Rb_i in amorphous Si₃N₄, in charge state +1, mean value across supercells by r2SCAN meta-GGA (remark: not checked against measurements; a learned potential made the glass; the guest binds to a flaw of the glass in some cells; a lower path may be missing) → diffusion barrier for 10 Å of travel starting at the global-minimum site 6.98 eV
interstitial Ba solute atom in hydrogenated amorphous silicon carbonitride SiCN:H (39% H), in charge state 0, mean value across supercells by r2SCAN meta-GGA (remark: not checked against measurements; the glass is a bond-switching model) → diffusion barrier for 10 Å of travel starting at the global-minimum site 2.42 eV
Rh_i in amorphous SiO₂, in charge state 0, mean value across supercells by HSE06 on r2SCAN geometries (remark: not checked against measurements; a learned potential made the glass) → diffusion barrier for 10 Å of travel starting at the global-minimum site 1.05 eV
an extra Zn atom in hydrogenated amorphous silicon carbonitride (SiCN:H) with 39% H, charge 0, mean over cells by PBEsol on r2SCAN geometries (remark: not checked against measurements; the glass is a bond-switching model) → diffusion barrier for 10 Å of travel starting at the global-minimum site 1.87 eV
one additional Mg atom in an amorphous SiOₓ network with x = 1.5, in charge state 0, mean value across supercells by r2SCAN meta-GGA (remark: not checked against measurements; the glass is a bond-switching model; charge or spin leaves the guest in some cells; an electronic state is unsure; a lower path may be missing) → diffusion barrier for 10 Å of travel starting at the global-minimum site 2.60 eV
one additional Zn atom in an amorphous SiOₓ network with x = 1.75, in charge state 0, mean value across supercells by PBEsol on r2SCAN geometries (remark: not checked against measurements; the glass is a bond-switching model) → diffusion barrier for 10 Å of travel starting at the global-minimum site 0.95 eV
Ru_i in amorphous Ta₂O₅, in charge state +3, mean value across supercells by DD-PBE0 on r2SCAN geometries (remark: not checked against measurements; a learned potential made the glass; a lower path may be missing) → diffusion barrier for 10 Å of travel starting at the global-minimum site 2.43 eV
Bi_i in amorphous Al₂O₃, in charge state +1, mean value across supercells by HSE06 on r2SCAN geometries (remark: not checked against measurements; a learned potential made the glass; a lower path may be missing) → diffusion barrier for 10 Å of travel starting at the global-minimum site 4.49 eV